DFT results

formula, symmetry, system, functional, theoretical direct band gap [eV], expt.
Ag1 La1 O2, "P6_3/mmc, #194", under an applied pressure of 10 GPa, BLYP, 3.261, -
TiSiC2, P63mc, +1.5% uniaxial strain along [0001], LAK, 1.580, -
zinc-blende Si0.5Ge0.5, "F-43m, #216", +1.5% isotropic strain within the (001) plane, GLLB-SC, 1.498, -
LaGaO3, Imma, +0.75% uniaxial strain along [001], HSE, 4.966, "unstrained LaGaO3 (orthorhombic perovskite, Pnma): band gap = 4.4 eV"
Ba2 Cl1 P1, "R-3m, #166", +0.8% uniaxial deformation along [11-20], HSE06@PBE, 1.822, -
Ge5SiN8, I-4, -1% biaxial strain in the (001) plane, HSE06@PBE, 3.967, -
Ge1 O4 Ti1, "Pmn2_1, #31", -, GGA-PBEsol, 1.610, -
C2 Cs2 Pd1, "P-3m1, #164", -, GW (G0W0@LDA), 2.370, -